DFT results

orthorhombic PtNb in No. 51, +1.6% [001] uniaxial strain, lateral dimensions fixed
functional: SG4
D(E) averaged from about 0.2 eV below to about 0.2 eV above EF: 0.858 states/eV per atom
average Fermi velocity: 3.983 10⁵ m/s
E(ε) − E(0): 4.926 meV/atom
tension-positive uniaxial stress: 6.556 GPa

Hf2InS in R3m, on the lattice of Ti2InS
functional: DFT-r2SCAN
D(E) averaged from about 0.2 eV below to about 0.2 eV above EF: 0.395 states/eV per atom
average Fermi velocity: 5.055 10⁵ m/s
direction-averaged Drude plasma frequency: 4.077 eV
ħω_p,ab: 4.706 eV
free-carrier plasma energy in the c direction: 2.364 eV
direction-averaged ρλ: 16.11 10⁻¹⁶ Ω m²

tetragonal SnAlPt₅ in No. 123
functional: DFT-HSE06
D(E) averaged from about 0.2 eV below to about 0.2 eV above EF: 0.320 states/eV per atom
shear modulus (VRH average): 75.92 GPa
VRH Young's modulus: 202.3 GPa
second-order elastic constant C11: 263.8 GPa
second-order elastic constant C12: 170.2 GPa
second-order elastic constant C13: 168.1 GPa

tetragonal VW₂HfC₄ in No. 139
functional: DFT-r2SCAN
D(E) averaged from about 0.2 eV below to about 0.2 eV above EF: 0.477 states/eV per atom